According to r2SCAN, PdSO4 [P42/m] has a frequency of the highest phonon mode of 1164 cm^-1, a phonon band centre of 502 cm^-1, a Debye characteristic temperature from the first moment of the phonon spectrum of 963 K, a largest gap in the phonon spectrum of 285 cm^-1, a zero-point energy of 93.4 meV atom⁻¹ and a constant-volume specific heat capacity at 298 K of 0.471 J g⁻¹ K⁻¹.
According to r2SCAN, LT-magnesium nickel hydride has a frequency of the highest phonon mode of 1818 cm^-1, a phonon band centre of 682 cm^-1, a Debye characteristic temperature from the first moment of the phonon spectrum of 1308 K, a largest gap in the phonon spectrum of 825 cm^-1, a zero-point energy of 126.8 meV atom⁻¹ and a constant-volume specific heat capacity at 298 K of 0.889 J g⁻¹ K⁻¹. When it is measured, the Debye temperature is 520 K (Ni-site Debye temperature only, from gamma-ray scattering, nuclear resonant photon scattering).
According to r2SCAN, NaNd3GeS7 [P63, #173] has a frequency of the highest phonon mode of 436 cm^-1, a frequency of the highest longitudinal optical (LO) mode at the Γ point of 436 cm^-1, a phonon band centre of 201 cm^-1, a Debye characteristic temperature from the first moment of the phonon spectrum of 385 K, a largest gap in the phonon spectrum of 57 cm^-1 and a zero-point energy of 37.3 meV atom⁻¹.
At the r2SCAN level, CaCu2Ge2 [I4/mmm, #139] shows a frequency of the highest phonon mode of 248 cm^-1, a phonon band centre of 156 cm^-1, a Debye characteristic temperature from the first moment of the phonon spectrum of 300 K, a largest gap in the phonon spectrum of 0 cm^-1, a zero-point energy of 29.0 meV atom⁻¹ and a constant-volume specific heat capacity at 298 K of 0.379 J g⁻¹ K⁻¹.
According to r2SCAN, BaCrS2 [P4/nmm, #129] (remark: may be too low, without LO-TO splitting) has a frequency of the highest phonon mode of 336 cm^-1.
At the r2SCAN level, LiEuPS4 [I41/acd, #142] shows a frequency of the highest phonon mode of 583 cm^-1, a phonon band centre of 251 cm^-1, a Debye characteristic temperature from the first moment of the phonon spectrum of 482 K, a largest gap in the phonon spectrum of 77 cm^-1, a zero-point energy of 46.7 meV atom⁻¹ and a constant-volume specific heat capacity at 298 K of 0.471 J g⁻¹ K⁻¹.
According to r²SCAN+rVV10, KBiGeS4 [P21/c] has a frequency of the highest phonon mode of 435 cm^-1, a frequency of the highest longitudinal optical (LO) mode at the Γ point of 434 cm^-1, a phonon band centre of 181 cm^-1, a Debye characteristic temperature from the first moment of the phonon spectrum of 348 K, a largest gap in the phonon spectrum of 91 cm^-1 and a zero-point energy of 33.7 meV atom⁻¹.
According to r2SCAN, α-silver aluminate has a frequency of the highest phonon mode of 820 cm^-1, a frequency of the highest longitudinal optical (LO) mode at the Γ point of 820 cm^-1, a phonon band centre of 391 cm^-1, a Debye characteristic temperature from the first moment of the phonon spectrum of 750 K, a largest gap in the phonon spectrum of 0 cm^-1 and a zero-point energy of 72.7 meV atom⁻¹.
At the r²SCAN+U level, Ga4Cr2O9 [P-3c1, #165] shows a frequency of the highest phonon mode of 712 cm^-1, a phonon band centre of 400 cm^-1, a Debye characteristic temperature from the first moment of the phonon spectrum of 768 K, a largest gap in the phonon spectrum of 0 cm^-1, a zero-point energy of 74.4 meV atom⁻¹ and a constant-volume specific heat capacity at 298 K of 0.516 J g⁻¹ K⁻¹.
At the r2SCAN level, BiTiSbO6 [P312, #149] shows a frequency of the highest phonon mode of 706 cm^-1, a frequency of the highest longitudinal optical (LO) mode at the Γ point of 706 cm^-1, a phonon band centre of 353 cm^-1, a Debye characteristic temperature from the first moment of the phonon spectrum of 678 K, a largest gap in the phonon spectrum of 0 cm^-1 and a zero-point energy of 65.7 meV atom⁻¹.
According to r2SCAN, YCu2F6 [C2/m, #12] (remark: may be too low, without LO-TO splitting) has a frequency of the highest phonon mode of 492 cm^-1.
According to r2SCAN, NaBaP3O9 [P212121, #19] has a frequency of the highest phonon mode of 1324 cm^-1, a frequency of the highest longitudinal optical (LO) mode at the Γ point of 1324 cm^-1, a phonon band centre of 488 cm^-1, a Debye characteristic temperature from the first moment of the phonon spectrum of 937 K, a largest gap in the phonon spectrum of 99 cm^-1 and a zero-point energy of 90.8 meV atom⁻¹.
At the r2SCAN level, rhodium(III) oxide [R-3c, #167] shows a frequency of the highest phonon mode of 642 cm^-1, a frequency of the highest longitudinal optical (LO) mode at the Γ point of 642 cm^-1, a phonon band centre of 413 cm^-1, a Debye characteristic temperature from the first moment of the phonon spectrum of 792 K, a largest gap in the phonon spectrum of 96 cm^-1 and a zero-point energy of 76.8 meV atom⁻¹.
At the r²SCAN+rVV10 level, Ba3BiO3Cl3 [Pnma, #62] shows a frequency of the highest phonon mode of 616 cm^-1, a phonon band centre of 189 cm^-1, a Debye characteristic temperature from the first moment of the phonon spectrum of 362 K, a largest gap in the phonon spectrum of 105 cm^-1, a zero-point energy of 35.1 meV atom⁻¹ and a constant-volume specific heat capacity at 298 K of 0.292 J g⁻¹ K⁻¹.
According to r²SCAN+U, Mn2Pt2O7 [Fd-3m, #227] (remark: may be too low, without LO-TO splitting) has a frequency of the highest phonon mode of 782 cm^-1.
At the r²SCAN+rVV10 level, Ag2CuTaTe4 [P-42m] shows a frequency of the highest phonon mode of 212 cm^-1, a frequency of the highest longitudinal optical (LO) mode at the Γ point of 212 cm^-1, a phonon band centre of 119 cm^-1, a Debye characteristic temperature from the first moment of the phonon spectrum of 229 K, a largest gap in the phonon spectrum of 21 cm^-1 and a zero-point energy of 22.2 meV atom⁻¹.
At the r2SCAN level, Ca2ZrSi4O12 [P21/m, #11] shows a frequency of the highest phonon mode of 1199 cm^-1, a frequency of the highest longitudinal optical (LO) mode at the Γ point of 1199 cm^-1, a phonon band centre of 470 cm^-1, a Debye characteristic temperature from the first moment of the phonon spectrum of 901 K, a largest gap in the phonon spectrum of 98 cm^-1 and a zero-point energy of 87.3 meV atom⁻¹.
According to r2SCAN, Hf5Si4 [P41212, #92] has a frequency of the highest phonon mode of 414 cm^-1, a phonon band centre of 214 cm^-1, a Debye characteristic temperature from the first moment of the phonon spectrum of 410 K, a largest gap in the phonon spectrum of 65 cm^-1, a zero-point energy of 39.8 meV atom⁻¹ and a constant-volume specific heat capacity at 298 K of 0.201 J g⁻¹ K⁻¹.
According to r2SCAN, Ba4Ir2O9 [P-3m1, #164] (remark: may be too low, without LO-TO splitting) has a frequency of the highest phonon mode of 755 cm^-1.
At the r²SCAN+rVV10 level, SnICl [Pnma, #62] shows a frequency of the highest phonon mode of 248 cm^-1, a frequency of the highest longitudinal optical (LO) mode at the Γ point of 248 cm^-1, a phonon band centre of 100 cm^-1, a Debye characteristic temperature from the first moment of the phonon spectrum of 192 K, a largest gap in the phonon spectrum of 36 cm^-1 and a zero-point energy of 18.6 meV atom⁻¹.
At the r2SCAN level, cubic scandium dodecaboride (remark: has imaginary modes) shows a frequency of the highest phonon mode of 1107 cm^-1.
According to r²SCAN+U, K2FeP2O7 [P-421m] has a frequency of the highest phonon mode of 1233 cm^-1, a frequency of the highest longitudinal optical (LO) mode at the Γ point of 1231 cm^-1, a phonon band centre of 433 cm^-1, a Debye characteristic temperature from the first moment of the phonon spectrum of 831 K, a largest gap in the phonon spectrum of 194 cm^-1 and a zero-point energy of 80.6 meV atom⁻¹.
At the r²SCAN+rVV10 level, CoInTiS3 [P21/m, #11] shows a frequency of the highest phonon mode of 393 cm^-1, a frequency of the highest longitudinal optical (LO) mode at the Γ point of 392 cm^-1, a phonon band centre of 203 cm^-1, a Debye characteristic temperature from the first moment of the phonon spectrum of 390 K, a largest gap in the phonon spectrum of 0 cm^-1 and a zero-point energy of 37.8 meV atom⁻¹.
At the r2SCAN level, YIrSi [Pnma] shows a frequency of the highest phonon mode of 378 cm^-1, a phonon band centre of 191 cm^-1, a Debye characteristic temperature from the first moment of the phonon spectrum of 366 K, a largest gap in the phonon spectrum of 56 cm^-1, a zero-point energy of 35.4 meV atom⁻¹ and a constant-volume specific heat capacity at 298 K of 0.222 J g⁻¹ K⁻¹.
At the r2SCAN level, BiTiNbO6 [P1, #1] shows a frequency of the highest phonon mode of 855 cm^-1, a frequency of the highest longitudinal optical (LO) mode at the Γ point of 855 cm^-1, a phonon band centre of 348 cm^-1, a Debye characteristic temperature from the first moment of the phonon spectrum of 667 K, a largest gap in the phonon spectrum of 9 cm^-1 and a zero-point energy of 64.7 meV atom⁻¹.
At the r2SCAN level, ordered Hf0.125Ti0.875N [Fm-3m, #225] shows a frequency of the highest phonon mode of 668 cm^-1, a phonon band centre of 380 cm^-1, a Debye characteristic temperature from the first moment of the phonon spectrum of 728 K, a largest gap in the phonon spectrum of 188 cm^-1, a zero-point energy of 70.6 meV atom⁻¹ and a constant-volume specific heat capacity at 298 K of 0.476 J g⁻¹ K⁻¹.
According to r²SCAN+U, CrGeWO6 [P42nm, #102] has a frequency of the highest phonon mode of 843 cm^-1, a phonon band centre of 425 cm^-1, a Debye characteristic temperature from the first moment of the phonon spectrum of 815 K, a largest gap in the phonon spectrum of 16 cm^-1, a zero-point energy of 79.0 meV atom⁻¹ and a constant-volume specific heat capacity at 298 K of 0.390 J g⁻¹ K⁻¹.
At the r2SCAN level, RbNdO2 [R-3m, #166] shows a frequency of the highest phonon mode of 488 cm^-1, a frequency of the highest longitudinal optical (LO) mode at the Γ point of 483 cm^-1, a phonon band centre of 220 cm^-1, a Debye characteristic temperature from the first moment of the phonon spectrum of 422 K, a largest gap in the phonon spectrum of 10 cm^-1 and a zero-point energy of 40.9 meV atom⁻¹.
According to r²SCAN+rVV10, LiGaBr3 [P21/m, #11] has a frequency of the highest phonon mode of 317 cm^-1, a frequency of the highest longitudinal optical (LO) mode at the Γ point of 317 cm^-1, a phonon band centre of 136 cm^-1, a Debye characteristic temperature from the first moment of the phonon spectrum of 262 K, a largest gap in the phonon spectrum of 8 cm^-1 and a zero-point energy of 25.4 meV atom⁻¹.
According to r²SCAN+rVV10, Ba5P2O2 [Ima2, #46] has a frequency of the highest phonon mode of 392 cm^-1, a frequency of the highest longitudinal optical (LO) mode at the Γ point of 392 cm^-1, a phonon band centre of 145 cm^-1, a Debye characteristic temperature from the first moment of the phonon spectrum of 278 K, a largest gap in the phonon spectrum of 0 cm^-1 and a zero-point energy of 27.0 meV atom⁻¹.
According to r2SCAN, Rb2YPuO6 [Fm-3m] has a frequency of the highest phonon mode of 752 cm^-1, a phonon band centre of 266 cm^-1, a Debye characteristic temperature from the first moment of the phonon spectrum of 510 K, a largest gap in the phonon spectrum of 88 cm^-1, a zero-point energy of 49.4 meV atom⁻¹ and a constant-volume specific heat capacity at 298 K of 0.353 J g⁻¹ K⁻¹.
At the r2SCAN level, CuFeCr4Se8 [F-43m, #216] (remark: may be too low, without LO-TO splitting) shows a frequency of the highest phonon mode of 285 cm^-1.